skutterudite cobalt triarsenide (space group Im3̄)
functional: r2SCAN meta-GGA
mean on-site force constant Φii of Co: 267 N/m
mean on-site force constant Φii of As: 191 N/m

Ba₂TbNbO₆ (space group I4/m)
functional: r2SCAN meta-GGA
mean on-site force constant Φii of Ba: 88 N/m
mean on-site force constant Φii of Tb: 253 N/m
mean on-site force constant Φii of Nb: 420 N/m
mean on-site force constant Φii of O: 156 N/m

NaPr₂(SO₄)₂F₃ (space group C2/c)
functional: r2SCAN meta-GGA
mean on-site force constant Φii of Na: 36 N/m
mean on-site force constant Φii of Pr: 211 N/m
mean on-site force constant Φii of S: 1251 N/m
mean on-site force constant Φii of O: 368 N/m
mean on-site force constant Φii of F: 102 N/m

FeSbSe (space group P2₁/c)
functional: r2SCAN meta-GGA
mean on-site force constant Φii of Fe: 235 N/m
mean on-site force constant Φii of Sb: 165 N/m
mean on-site force constant Φii of Se: 195 N/m

trirutile nickel tantalate
functional: r2SCAN+U
mean on-site force constant Φii of Ni: 169 N/m
mean on-site force constant Φii of Ta: 449 N/m
mean on-site force constant Φii of O: 233 N/m

CuNiF4 (space group P21/c)
functional: r2SCAN+U
mean on-site force constant Φii of Cu: 233 N/m
mean on-site force constant Φii of Ni: 230 N/m
mean on-site force constant Φii of F: 126 N/m

Fe₆Ge₅ (space group C2/m)
functional: r2SCAN meta-GGA
mean on-site force constant Φii of Fe: 138 N/m
mean on-site force constant Φii of Ge: 138 N/m

SrAg2SiSe4 (space group I222)
functional: r2SCAN+rVV10
mean on-site force constant Φii of Ag: 53 N/m
mean on-site force constant Φii of Sr: 43 N/m
mean on-site force constant Φii of Si: 243 N/m
mean on-site force constant Φii of Se: 120 N/m

BaAs₂P (space group C2/m)
functional: r2SCAN+rVV10
mean on-site force constant Φii of Ba: 61 N/m
mean on-site force constant Φii of As: 126 N/m
mean on-site force constant Φii of P: 172 N/m

CsHBrCl (space group Ima2)
functional: r2SCAN+rVV10
mean on-site force constant Φii of Cs: 28 N/m
mean on-site force constant Φii of H: 53 N/m
mean on-site force constant Φii of Br: 45 N/m
mean on-site force constant Φii of Cl: 86 N/m

Ti₅Se₄ (space group I4/m)
functional: r2SCAN meta-GGA
mean on-site force constant Φii of Ti: 148 N/m
mean on-site force constant Φii of Se: 144 N/m

Ca₂Ti₃O₈ (space group C2/m)
functional: r2SCAN meta-GGA
mean on-site force constant Φii of Ca: 140 N/m
mean on-site force constant Φii of Ti: 339 N/m
mean on-site force constant Φii of O: 205 N/m